crystal, symmetry, system, method, remark, result
triclinic Ge2Sb2Te5, P-1, "(110) facet, film thickness 10.1 Å", DFT (PBE), -, ionization potential (IP) 4.6 eV
TiSi, Cmmm, "V substituting for Ti, under +1.2% of biaxial strain in the (100) plane, 1 in 16", DFT (PBEsol), -, substitution energy E_sub 0.6 eV
CoPdNi, P3m1, -, DFT (PBEsol), -, unit-cell edge length a 2.590 Å; lattice parameter c 6.197 Å; density 10.34 g/cm³; average distance from each atom to its closest neighbor 2.469 Å; shortest interatomic distance d_min 2.408 Å
cubic SnOS, P213, -, MACE-MPA-0+D3(BJ) (machine-learned potential), -, enthalpy of formation -1.1 eV/atom
trigonal ordered Ga0.5Al0.5BN2, P3m1, "neutral Al_B (4-fold site), 32 atoms/cell", HSE06@PBE, -, calculated largest spacing between adjacent energy levels near the Fermi level 4.796 eV; calculated E_LUMO − E_HOMO 4.796 eV
Ge9Si5, Cm, "P substituting for Si (site 2 of 5), 1 in 15", DFT (PBE), doubtful: it includes the strain energy of another functional's geometry, substitution energy E_sub 0.5 eV
rhombohedral ordered Na0.5Li0.5NbO3, R3, -, DFT (PBEsol), -, enthalpy of formation -2.6 eV/atom
NiFe, -, "(101)-oriented slab, thickness ≈ 10 Å, indexed as {111} in the underlying cubic cell", DFT (r2SCAN), -, magnetic moment per atom 1.8 μB/atom
tetragonal YSc2InN4, I-4m2, -, DFT (PBE), -, unit-cell edge length a 4.677 Å; lattice parameter c 9.326 Å
Co2CrSi, Fm-3m, "neutral Co vacancy, 32-atom cell", DFT (LDA), -, mean outward displacement of first-shell atoms from the defect site -0.103 Å; maximum host-atom displacement Δr_max 0.166 Å
MgCd2O3, P-3m1, "neutral Cd vacancy, 24-atom cell", B3LYP, -, calculated largest spacing between adjacent energy levels near the Fermi level 1.384 eV; calculated E_LUMO − E_HOMO 0.000 eV; total magnetization of the cell 2 μ_B; highest spin moment of any atom 0.342 μ_B
orthorhombic PdS2, Pbca, "Rh_Pd, substitution level 1/8", DFT (LDA), doubtful: it includes the strain energy of another functional's geometry, substitution energy E_sub -0.9 eV